Simulation summary

With optB88-vdW on rev-vdW-DF2 geometries, we obtain for an ordered monolayer of the phosphonic acid C12H27O3P (R-PO(OH)2 → RPO3H* + ½ H2, R = dodecyl) on bare Cu(110) (3.72 molecules per nm², 1 per cell) (remark: not checked against measurements; noisy by about 0.05 eV) a φ (uncoated substrate) of 4.77 eV. With optB88-vdW on rev-vdW-DF2 geometries, we obtain for an ordered monolayer of the alcohol C8H18O (R-OH → RO* + ½ H2, R = octyl) on bare Ir(111) surface (3.93 molecules per nm², 1 per cell) (remark: not checked against measurements; noisy by about 0.05 eV) a φ (uncoated substrate) of 5.77 eV. With optB88-vdW on rev-vdW-DF2 geometries, we obtain for an ordered monolayer of the sulfonic acid C18H38O3S (R-SO3H → RSO3* + ½ H2, R = octadecyl) on bare Ta(110) (5.21 molecules per nm², 2 per cell) (remark: not checked against measurements; noisy by about 0.05 eV) a φ (uncoated substrate) of 4.99 eV. Calculations on an ordered monolayer of the amine C12H27N (R-NH2 → RNH2*, R = dodecyl) on bare RuO2(110) (2.55 molecules per nm², 1 per cell) with rev-vdW-DF2 (remark: not checked against measurements; r2SCAN+rVV10's magnetism here may be an artefact) yield a φ (uncoated substrate) of 5.69 eV. With optB88-vdW on rev-vdW-DF2 geometries, we obtain for an ordered monolayer of the alkyne C10H18 (R-C≡CH → RCC* + ½ H2, R = octyl) on bare Pt(111) surface (5 molecules per nm², 1 per cell) (remark: not checked against measurements; noisy by about 0.05 eV) a φ (uncoated substrate) of 5.99 eV. With rev-vdW-DF2, we obtain for an ordered monolayer of the carboxylic acid C13H23F3O2 (R-COOH → RCOO* + ½ H2, R = 12,12,12-trifluorododecyl) on bare Al(111) surface (4.84 molecules per nm², 1 per cell) (remark: not checked against measurements) a φ (uncoated substrate) of 4.32 eV. Calculations on an ordered monolayer of the carboxylic acid C12H24O3 (R-COOH → RCOO* + ½ H2, R = 11-hydroxyundecyl) on bare Ni(111) surface (4.81 molecules per nm², 1 per cell) with optB88-vdW on rev-vdW-DF2 geometries (remark: not checked against measurements; noisy by about 0.05 eV) yield a φ (uncoated substrate) of 5.39 eV. Calculations on an ordered monolayer of the thiol C11H22S (R-SH → RS* + ½ H2, R = undec-10-enyl) on unmodified RuAl (110) surface (3.19 molecules per nm², 2 per cell) with optB88-vdW on rev-vdW-DF2 geometries (remark: not checked against measurements; r2SCAN+rVV10's magnetism here may be an artefact; noisy by about 0.05 eV) yield a φ (uncoated substrate) of 4.92 eV. Calculations on an ordered monolayer of the carboxylic acid C8H8O2 (R-COOH → RCOO* + ½ H2, R = benzyl) on unmodified NiAl (110) surface (3.46 molecules per nm², 2 per cell) with optB88-vdW on rev-vdW-DF2 geometries (remark: not checked against measurements; noisy by about 0.05 eV) yield a φ (uncoated substrate) of 4.89 eV. With rev-vdW-DF2, we obtain for an ordered monolayer of the thiol C10H5F17S (R-SH → RS* + ½ H2, R = 1H,1H,2H,2H-perfluorodecyl) on clean tetragonal W$_{2}$N(001) with the β-Mo$_{2}$N structure (3.64 molecules per nm², 2 per cell) (remark: not checked against measurements) a φ (uncoated substrate) of 4.23 eV. With optB88-vdW on rev-vdW-DF2 geometries, we obtain for an ordered monolayer of the carboxylic acid C9H18O2 (R-COOH → RCOO* + ½ H2, R = octyl) on bare CoSi2(111), ending in a Si-Co-Si trilayer (4.1 molecules per nm², 2 per cell) (remark: not checked against measurements; noisy by about 0.05 eV) a φ (uncoated substrate) of 5.32 eV.